InGaZnO4 in the amorphous phase, O atom (bonded to 2 In, 1 Ga and 1 Zn; 3.01 Å from the defect) at an O vacancy (charge 0; the missing O was bonded to 3 In; nearest metals In at 1.7 Å, In at 1.8 Å, In at 2.1 Å, Zn at 3.1 Å and In at 3.2 Å) by r2SCAN meta-GGA (remark: such values missed their lab check; a learned potential made the glass) => ¹⁷O NMR quadrupolar coupling parameter C_Q 2.67 MHz, electric field gradient asymmetry parameter 0.63
amorphous Ga-Zn oxide (Ga:Zn = 1:1), O atom (bonded to 2 Ga and 1 Zn; 2.91 Å from the defect) at an O vacancy holding one H (charge -1; as H on metal; the missing O was bonded to 2 Ga and 1 Zn; nearest metals Ga at 1.9 Å, Zn at 1.9 Å, Ga at 2.4 Å, Zn at 3.2 Å and Ga at 3.3 Å) by r2SCAN meta-GGA (remark: such values missed their lab check; a learned potential made the glass; metals trap two of the electrons, and in HSE06 such forms are almost never as stable as charge +1) => ¹⁷O NMR quadrupolar coupling parameter C_Q 5.87 MHz, electric field gradient asymmetry parameter 0.73
amorphous InGaO_x (In/Ga = 1/1), O atom (bonded to 2 In and 1 Ga; 2.54 Å from the defect) at interstitial H (charge +1; as a hydroxyl; nearest metals In at 2.6 Å, In at 2.7 Å, Ga at 2.8 Å, In at 2.8 Å and Ga at 2.9 Å) by HSE06 on r2SCAN geometries (remark: such values missed their lab check; a learned potential made the glass) => ¹⁷O NMR quadrupolar coupling parameter C_Q 4.10 MHz
amorphous InGaZnO_x (In/Ga/Zn molar ratio 5/1/3), O atom (bonded to 3 In and 1 Zn; 2.69 Å from the defect) at an O vacancy (charge 0; the missing O was bonded to 2 In, 1 Ga and 1 Zn; nearest metals Ga at 1.8 Å, In at 2.1 Å, In at 2.1 Å, Zn at 2.5 Å and Ga at 3.5 Å) by LAK on r2SCAN geometries (remark: such values missed their lab check; a learned potential made the glass) => ¹⁷O NMR quadrupolar coupling parameter C_Q -3.15 MHz
amorphous InGaO_x (In/Ga = 1/5), O atom (bonded to 3 Ga; 3.94 Å from the defect) at an O vacancy holding two H (charge 0; as two H on metals; the missing O was bonded to 1 In and 3 Ga; nearest metals Ga at 2.1 Å, Ga at 2.1 Å, In at 2.3 Å, Ga at 2.8 Å and In at 3.5 Å) by r2SCAN meta-GGA (remark: such values missed their lab check; a learned potential made the glass) => ¹⁷O NMR quadrupolar coupling parameter C_Q 5.50 MHz, electric field gradient asymmetry parameter 0.48
amorphous GaZnO_x (Ga/Zn = 2/1), O atom (bonded to 2 Ga and 1 Zn; 2.53 Å from the defect) at interstitial H (charge +1; as a hydroxyl; nearest metals Ga at 2.4 Å, Zn at 2.5 Å, Zn at 2.5 Å, Ga at 2.7 Å and Ga at 2.8 Å) by r2SCAN meta-GGA (remark: such values missed their lab check; a learned potential made the glass) => ¹⁷O NMR quadrupolar coupling parameter C_Q 5.82 MHz, electric field gradient asymmetry parameter 0.46
amorphous InGaZnO_x (In/Ga/Zn molar ratio 2/3/1), O atom (bonded to 1 In, 2 Ga and 1 Zn; 3.45 Å from the defect) at interstitial H (charge -1; as H on metal; nearest metals Ga at 1.6 Å, In at 2.2 Å, Ga at 3.0 Å, Zn at 3.0 Å and Ga at 3.3 Å) by HSE06 on r2SCAN geometries (remark: such values missed their lab check; a learned potential made the glass; usually not the lowest form at this charge; includes a lasting rearrangement of the glass) => ¹⁷O NMR quadrupolar coupling parameter C_Q 4.37 MHz
amorphous InZnO_x (In/Zn = 1/5), O atom (bonded to 4 Zn at 1.96 to 2.08 Å), no defects, quench #2 by LAK on r2SCAN geometries (remark: such values missed their lab check; a learned potential made the glass; the sign means little, as η is near 1) => ¹⁷O NMR quadrupolar coupling parameter C_Q 2.06 MHz